First-principles data

bare TiN(100), HCOOH adsorbed, 1.16 nm² cell, gas at 10 Pa by transition-state theory on optB88-vdW//r2SCAN+rVV10 (remark: not checked against measurements) → base-10 logarithm of the equilibrium fractional coverage of the intact adsorbate at 250 °C, without reactions -2.6
gas-phase ion-pair formation e⁻ + WOCl4(SMe2) → WCl4(SMe2)⁺ + O⁻ + e⁻ by ωB97M-V//ωB97X-D3(BJ) (remark: not checked against measurements) → thermodynamic energy threshold E_thr at 0 K 11.62 eV
vitreous Al₂SiO₅, reaction Si-O + H2O → Si-OH + H-O of one molecule with one Si-O bond, at one 1.61 Å bond picked for a low transition state, with the attacked Si bonded to 4 O, and the leaving O to 1 Si and 1 Al at an angle of 122° to the bond, with the molecule beside it, before it reacts by r2SCAN+rVV10 (remark: a learned potential made the glass; other bonds change too) → Si–O distance (attacked atom to leaving atom) 1.63 Å, Si···O separation of the attacked centre and the guest molecule's O 3.07 Å, d(O_molecule–H_transferred) 0.99 Å, distance between the leaving O and the transferred H 2.89 Å
Al(CH₃)₃ adsorbed on Ru(0001) with an Al precoverage of 13.8 nm⁻², 1.02 nm² of surface per periodic cell by RPBE//rev-vdW-DF2 (remark: the same calculation in rev-vdW-DF2 missed its lab check on clean surfaces; an adsorbed state may be short-lived) → binding energy to the surface (negative if bound) 0.18 eV
amorphous WO₃ with an OH density of 4.1 nm⁻², as a model of native W oxide, reaction MoCl5 → MoCl4* + Cl* at a full inhibitor layer of bis(dimethylamino)dimethylsilane (bound by SiMe2(NMe2)2 + 2 H* → SiC4H13N* + C2H7N; 2.0 per nm²), less one molecule per cell,, cell footprint 1.46 nm² by r2SCAN+rVV10 (remark: not checked against measurements; an unconfirmed saddle; one patch of a glass that a learned potential made) → transition-state energy referenced to the reactants at infinite separation -0.90 eV, barrier height measured from the adsorbed state 0.96 eV, transition-state destabilization by the inhibitor (positive if raised), inhibited minus uninhibited surface at their respective best sites -0.17 eV
Si(100)-(2×1) with every dimer capped by one NH₂ and one H, the NH₂ groups aligned on one side of the row, F atom (bonded to Si of the surface; one of 3 alike) of reacted ClF3 (split into Cl (on Si) and 3 × F (on Si)), adsorption density 0.85 nm⁻² by HSE06 ΔSCF on r2SCAN+rVV10 geometries (remark: not checked against measurements; other products may be lower) → shift in fluorine 1s binding energy from the average for nonequivalent fluorine atoms bonded to chlorine in ClF₃ vapor -3.86 eV
gaseous Sn(OMe)2, name: dimethoxotin by ωB97M-V without VV10//ωB97X-D3(BJ) → μ 1.83 D
SiGe (space group F-43m) doped with 7.3×10²⁰ cm⁻³ In occupying 3.12% of the Ge sublattice, ordered-alloy model without spin-orbit coupling, periodic arrangement of neutral dopant atoms, undoped bulk r2SCAN cell dimensions by TASK on r2SCAN geometries (remark: not checked against measurements) → Fermi level position below the VBM in a rigid-band model of the undoped host with the same number of holes 0.329 eV, N(E_F) of the undoped host with rigid bands at the same hole concentration 3.6e+21 per eV per cm³
gas-phase reaction RuF5 + SiH4 → RuHF4 + SiH3F by transition-state theory on ωB97M(2)//PBE0-D3(BJ) (remark: not checked against measurements; the reactants first form a complex; oxidative addition wasn't searched) → log10 k_eff (s⁻¹) per molecule at 100 Pa co-reactant pressure and 300 °C 6.7, log10 k_eff (s⁻¹) per molecule at 100 Pa co-reactant pressure and 400 °C 6.1
amorphous In-Ga-Zn-O (In:Ga:Zn = 1:1:2), O atom (bonded to 1 Ga and 3 Zn; 3.73 Å from the defect) at an O vacancy (charge +2; the missing O was bonded to 2 In and 2 Zn; nearest metals In at 2.0 Å, Zn at 2.4 Å, In at 2.5 Å, Zn at 3.2 Å and Zn at 3.3 Å) by DFT (r2SCAN) (remark: not checked against measurements; a learned potential made the glass; includes a lasting rearrangement of the glass; without the cell's charged background, about 0.2 eV higher per unit of positive charge; with the core hole its sign may differ) → initial-state O 1s binding energy relative to the average for oxygen in the defect-free film 0.15 eV, O 1s binding energy shift without final-state effects, relative to the same atom in the absence of the defect 0.32 eV
interstitial O in a-InGaZnO₄ at a reduced density of 4.75 g/cm³, at a site where it rests at charge 0 as a peroxide ion, with O bonded to Ga at 1.84 Å, and O bonded to Zn at 1.90 Å, In at 2.18 Å by DFT (r2SCAN) (remark: a learned potential made the glass; not checked against measurements, and a related check on crystals missed; a single hole may be bound too weakly; one site in one model) → effective correlation energy U_eff -0.32 eV
alpha-quartz silica, Zn_Si defect, charge-state-specific ground-state geometry by hybrid DFT (HSE06) (remark: the supercell may bias an open shell's anisotropy; not checked against measurements) → change in defect formation energy at -1.5% volumetric strain under hydrostatic deformation, charge state -1, Fermi level at the VBM 36 meV, change in defect formation energy at +1.5% volumetric strain under hydrostatic deformation, charge state -1, Fermi level at the VBM -37 meV, E_form(ε_biax = -2%) − E_form(ε_biax = 0), (001) plane, q = -1, E_F = E_V 100 meV, formation energy at -1% strain under [100] uniaxial stress relative to the unstrained crystal, charge state -1, energetically most favourable orientation, Fermi level at the valence band maximum 6 meV, formation energy at +1% strain under [100] uniaxial stress relative to the unstrained crystal, charge state -1, energetically most favourable orientation, Fermi level at the valence band maximum -49 meV
clean copper (111) versus OH-terminated amorphous SiO₂ (4.1 OH/nm²), initial uptake of Hf(NO3)4 after the inhibitor butanethiol (100 Pa; a layer with a one-molecule gap in each cell wherever it stays), 10 Pa precursor partial pressure by transition-state theory on optB88-vdW//r2SCAN+rVV10 (no better than guessing on published processes) (remark: r2SCAN+rVV10 missed its lab check on sticking probabilities; first steps on ideal surfaces, not a film's selectivity; one patch of a glass that a learned potential made; the slab has a lower form; this approach missed its lab check on selectivity; uptake on Cu(111) is rough) → lg of the substrate-to-substrate uptake rate ratio, Cu(111) divided by SiO₂, T = 250 °C -12.8
wurtzite GaN with Mg on 8.33% of the cation sites and Nb on 4.17% of the cation sites, stress-free, one quasi-random Ga42Mg4Nb2N48 cell, lowest unconstrained path found for polarization reversal in 48 formula units by HSE06 on r2SCAN+rVV10 geometries → calculated bandgap (at the transition state) 2.79 eV
wurtzite-structure Al₀.₆₇Sc₀.₃₃N with 8.33% of its cation sites occupied by Ga, (0001) film, +2% epitaxial strain, one Al₂₈Sc₁₆Ga₄N₄₈ SQS supercell by DFT (PBEsol) (remark: the same calculation in r2SCAN+rVV10 missed its lab check) → high-frequency dielectric constant perpendicular to the c axis 5.56, ε_zz^∞ (z ∥ c) 5.94
wurtzite-type AlN with beryllium substituted on 4.17% and germanium on 4.17% of the cation sites, σ = 0, single SQS configuration, Al₄₄Be₂Ge₂N₄₈ by hybrid DFT (HSE06) (remark: this method missed its lab check) → calculated bandgap (counting any defect levels) 5.28 eV
Sc-doped polar orthorhombic ZrO₂ (Pca2₁) with Sc on 6.25% of cation sites and charge-compensating vacancies on 1.56% of O sites, (111) film, -3% biaxial strain, one Zr₃₀Sc₂O₆₃ SQS, lowest-barrier unconstrained switching path found, 32 f.u. by r2SCAN+rVV10 (remark: not checked against measurements; the path passes a structure below both polar states) → ferroelectric switching barrier 7.2 meV per formula unit
rutile tin dioxide [P4₂/mnm], P_Sn defect, charge state +1 by DFT (r2SCAN) → minimum principal value of the onsite force-constant tensor Φ_ii of the phosphorus atom 16.1 eV/Å², middle eigenvalue of the on-site force-constant matrix of P 23.4 eV/Å², on-site force constant of P along the stiffest direction 28.9 eV/Å²
TiO₂/HfO₂ superlattice (rutile phase, (001) stacking), 1 and 1 cation planes in turn, stress-free, space group Cmm2, the ideal rutile cell's axes a ≤ b by PBEsol on r2SCAN+rVV10 geometries (remark: this method missed its lab check) → electronic dielectric constant along a 5.62, high-frequency dielectric constant along b 5.62, high-frequency relative permittivity parallel to the c axis 5.99
polar orthorhombic (Pca21) Hf0.5Zr0.5O2 with Lu on 12.5% of the cation sites and Ta on 12.5% of the cation sites, stress-free, one quasi-random Hf12Zr12Lu4Ta4O64 cell, single domain, axis 1 the long one and 3 along the polarization as counted from fluorite by DFT (r2SCAN) (remark: not checked against measurements) → elastic constant C44 88 GPa, elastic constant C55 82 GPa, elastic constant C66 124 GPa
the aqueous cleavage of the Si-N bond of Si(CH3)3-NHSiH3 (a cluster model of SiCN) by HF2⁻, 3 further explicit waters, etchant at 1 mol/L, associative path by LC-ωPBE-D3(BJ)/SMD//B3LYP-D4 (remark: this method missed its lab check) → ΔG(separated reactants → reactant complex) at 25 °C 29.1 kJ/mol, first transition-state free energy referenced to the reactants at infinite separation (silicon–fluorine bond formation, 25 °C) 79.4 kJ/mol, Gibbs free energy of the intermediate (adduct) relative to the separated reactants at 25 °C 51.9 kJ/mol, relative Gibbs energy of the post-reaction complex (25 °C, separated reactants as zero) 2.5 kJ/mol
the gas-phase dissociative ionization e⁻ + Sb(CF3)Cl2 → Sb(CF3)Cl⁺ + Cl + 2 e⁻ by ωB97M-V//ωB97X-D3(BJ) (remark: not checked against measurements) → thermodynamic energy threshold E_thr at 0 K 12.08 eV
gaseous NO2, name: nitrogen dioxide by ωB97X-D3(BJ) → center-to-ligand N-O separation 1.185 Å, angle subtended at N by two O atoms 134 degrees
gaseous Mo(MeCp)⁺, triplet, cation of: (methylcyclopentadienyl)molybdenum by ωB97M-V//ωB97X-D3(BJ) → electronic spin-state splitting E_quintet − E_triplet 0.24 eV
Li-for-Zn substitution at the (101̄0) 180° domain wall of wurtzite-structure ZnO, IDB* boundary (zigzag), defect carrying charge -1, sheet density of one defect per 101 Å² by r2SCAN+rVV10 → shortest Li bond length at the most stable site at the domain wall 1.94 Å, Li Bader charge at the energetically favored wall site 0.89 e, smallest Li bond length, lower-energy domain 1.96 Å, net Bader charge of Li in the lower-energy domain 0.89 e
amorphous Al2O3 with 7.2 OH per nm², (ethylcyclopentadienyl)(pyrrolyl)ruthenium adsorbed, 1.11 nm² cell, gas at 10 Pa by transition-state theory on optB88-vdW//r2SCAN+rVV10 (remark: not checked against measurements; one patch of a glass that a learned potential made; the slab has a lower form) → base-10 logarithm of the equilibrium fractional coverage of the intact adsorbate at 250 °C, without reactions 0.0
AlN:In (layered hexagonal, planarity enforced, 16.7% of cation sites, adjacent (0001) planes filled sequentially), Al₄₀In₈N₄₈ cell at its equilibrium lattice parameters by DFT (LDA) (remark: not checked against measurements) → a lattice parameter 3.356 Å, c lattice parameter 4.290 Å
LaMgCu₂ [P6₃/mmc], r²SCAN geometry by hybrid DFT (HSE06) → mean Fermi velocity v_F 5.66 ×10⁵ m/s
substitutional Mo on the Al site at the Σ3 (112)[11̄0] symmetric tilt grain boundary of CsCl-type RuAl, one solute per 0.87 nm² of GB, occupying the most loosely packed Al site by DFT (r2SCAN) (remark: not checked against measurements; the host has moments that may be an artifact) → segregation energy relative to a substitutional site in bulk RuAl (negative = favorable segregation) -0.44 eV
oxygen vacancy in amorphous mixed In–Zn oxide, metal ratio In:Zn = 2:1, sample-averaged by DD-PBE0 (remark: a learned potential made the glass; not checked against measurements) → percolation threshold energy for long-range hopping above the most stable site, charge state +2 1.15 eV
Sr-site-substituted SrTiO₃ in the perovskite structure (4 Ca per 8 f.u.), one quasi-random cell, (001) film at -3% biaxial strain, space group P42mc by DFT (PBEsol) (remark: not checked against measurements; for one orientation of the dopants) → wavenumber of the lowest-lying optic mode at the Brillouin-zone centre (40-atom cell, no LO–TO splitting) 54 cm⁻¹, highest zone-centre optical phonon frequency in the 40-atom cell without LO-TO splitting 836 cm⁻¹
H-free amorphous silicon oxycarbide with 9 at.% C (Si₄₂C₁₀O₆₄ model), reaction Si-O + HF → Si-F + H-O of one molecule with one Si-O bond, one representative site, d(Si–O) = 1.63 Å, ∠Si–O–Si = 134°, attacked Si bound to 4 O, leaving O to 2 Si by rev-vdW-DF2 on r2SCAN+rVV10 geometries (remark: not checked against measurements; the glass is a bond-switching model) → encounter complex energy relative to the infinitely separated molecule and glass -0.28 eV